First-principles data

Calculations on RaGd₂F₈ [C2/m, no. 12] with r2SCAN meta-GGA yield an effective DOS Nv (T = 300 K) of 1.3e+20 cm⁻³, a ΔE to next VB (same spin) of 0.11 eV and a ΔE to VB top of opposite spin of 0.40 eV.